Calculated properties

nantokite (cuprous chloride), (110) face, 5.6 Å thick film | GGA-PBE | ionization potential (IP) 5.56 eV